Calculated properties

With DFT-LDA, we obtain for the (010) face of monoclinic Ag2Te2S (space group C2/m) (thickness t = 8.5 Å) (remark: doubtful: it includes the strain energy of another functional's geometry) a specific surface energy of 0.46 J/m2.

Calculations on the C_i (q = 0) defect in monoclinic Nb2Ta2HfC5 (space group C2/m) (30-atom supercell, elemental reference states) with HSE06 hybrid DFT (remark: doubtful: it includes the strain energy of another functional's geometry) yield an E_f of 5.10 eV.

Calculations on orthorhombic In2VTi3 (space group Amm2) with r2SCAN meta-GGA (remark: doubtful) yield a net magnetic moment μ of 0.05 Bohr magnetons per atom.

With r2SCAN meta-GGA, we obtain for the (100) face of monoclinic Au7Pd5 (space group C2/m) (thickness t = 12.8 Å) an electronic density of states near the Fermi level (within about 0.2 eV) of 0.519 states/eV per atom.

With HSE06 hybrid DFT, we obtain for monoclinic Ga2Ti2Y2B (space group C2/m) an electronic density of states near the Fermi level (within about 0.4 eV) of 0.500 states/eV per atom.

Calculations on the Co_Mn (q = 0) defect in cubic ZnCoRhMn (space group F-43m) (cell size N_atoms = 32) with PBEsol+DMFT yield a long-time d-shell moment in the paramagnet (maximum over sites) of 3.616 μ_B and a max. d-shell μ_inst of 3.768 μ_B.

Calculations on RuBiSb (space group P21/c) with r2SCAN meta-GGA yield a mean atomic volume of 22.8 Å³/atom.

With r2SCAN meta-GGA, we obtain for the V_Al (q = 0) defect (next to 5 Al, 5 Cu and 2 Zr) in monoclinic Al7Cu5Zr (space group C2) (cell size N_atoms = 26) an electronic density of states near the Fermi level (within about 0.4 eV) of 0.280 states/eV per atom.

Calculations on monoclinic Ge2SbS3 (space group P2_1/m) with rVV10 yield an enthalpy of formation of -0.27 eV atom⁻¹.

With DFT-LDA, we obtain for tetragonal CdPdAg2 (space group P4/mmm) (remark: doubtful: it includes the strain energy of another functional's geometry) a mixing enthalpy with respect to Pm-3m Ag3Cd and Pm-3m Pd3Cd of -79.16 meV atom⁻¹.

With HSE06 hybrid DFT, we obtain for the (010) face of orthorhombic In2Ca2SrGe (space group Cmcm) (thickness t = 11.7 Å) a calculated VBM–CBM gap of 0.00 eV.

With optPBE-vdW, we obtain for the (11-20) face of rhombohedral Zn4AgAu3 (space group R-3m) (thickness t = 11.0 Å) (remark: doubtful) an electronic density of states near the Fermi level (within about 0.2 eV) of 0.332 states/eV per atom.